Calculated properties

* SnAu2BaSe4 in #23: DFT-PBEsol energy of formation -0.68 eV per atom
* CuYOTe in #129: DFT-PBEsol energy of formation -1.89 eV per atom
* Pt2GeSi in Cm: DFT-HSE06 (remark: doubtful: it includes the strain energy of another functional's geometry) energy of formation -0.56 eV per atom
* HgPtW in #129: MACE-MPA-0 (machine-learned potential) energy of formation -0.03 eV per atom
* Pb2Ge2SeTe3 in R-3m: r2SCAN+rVV10 energy of formation -0.25 eV per atom
* Ga5N2Sb3 in #160: BEEF-vdW energy of formation 0.20 eV per atom
* Zr3S3Se2Te in #156: r2SCAN+rVV10 energy of formation -1.63 eV per atom
* Ag3Ga in #187: MS-PBEl energy of formation -0.05 eV per atom
* AlGaPd2Cd4 in #187: DFT-PBEsol energy of formation -0.35 eV per atom
* NbTaSi in #69: r2SCAN+SOC energy of formation -0.63 eV per atom
* InGa2B2Bi5 in #160: DFT-PBEsol energy of formation 0.50 eV per atom
* Na2HOBr in P21/m: DFT-PBEsol energy of formation -1.49 eV per atom
* WCu2Ni in P4/mmm: PET-OMat-S (machine-learned potential) energy of formation 0.44 eV per atom
* Sc3KCs2Te6 in #12: DFT-PBEsol energy of formation -1.24 eV per atom
* PdRuZr4 in #123: DFT-HSE06 (remark: doubtful: it includes the strain energy of another functional's geometry) energy of formation -0.54 eV per atom
* YAcNa2S4 in #10: DFT-PBEsol energy of formation -1.84 eV per atom
* Ag2CS3 in #11: DFT-r2SCAN energy of formation 0.07 eV per atom
* InScSb2Se6 in #160: BEEF-vdW energy of formation -0.66 eV per atom
* TiWC2 in #157: DFT-HSE06 energy of formation 0.01 eV per atom
* aluminum arsenate in #216: RPA@r2SCAN energy of formation -2.22 eV per atom [measured: AlAsO4 (P3121): formation enthalpy -1431.1 kJ/mol, or -2.4721 eV/atom (298.15 K)]
* Mg4RbP2As in #123: vdW-DF-C09 (remark: doubtful: it includes the strain energy of another functional's geometry) energy of formation -0.66 eV per atom
* CoPt3Fe2 in #12: DFT-r2SCAN energy of formation -0.32 eV per atom
* RuAl3 in P42/mnm: DFT-r2SCAN energy of formation -0.52 eV per atom
* Ga3InN3As in #156: PET-OMat-S (machine-learned potential) energy of formation -0.11 eV per atom